Computed values

compound, system, functional, remark, result
amorphous In-Zn-O with In:Zn = 1:2, "Zn atom (with a share of the trapped electrons; neighbours O at 1.95, 1.96 and 2.01 Å; nearest metal In at 2.65 Å; 2.09 Å from the defect) at an O vacancy (charge 0; the missing O was bonded to 2 In and 2 Zn; nearest metals In at 1.7 Å, Zn at 2.1 Å, Zn at 2.4 Å, In at 2.6 Å and Zn at 3.2 Å)", LAK on r²SCAN geometries, such values missed their lab check; a learned potential made the glass; it may ionize in a larger cell, C_Q (e²qQ/h) of ⁶⁷Zn -13.5 MHz; asymmetry ηQ of the quadrupole coupling tensor 0.09
amorphous Ga-Zn-O with Ga:Zn = 1:5, "Zn atom (bonded to 3 O and 1 H; to 4 O without the defect; 1.90 Å from the defect) at an O vacancy holding two H (charge +2; as one H on metal and a hydroxyl; the missing O was bonded to 2 Ga and 1 Zn; nearest metals Ga at 1.7 Å, Zn at 2.0 Å, Ga at 2.9 Å, Zn at 3.0 Å and Ga at 3.3 Å)", LAK on r²SCAN geometries, such values missed their lab check; a learned potential made the glass, C_Q (e²qQ/h) of ⁶⁷Zn 27.6 MHz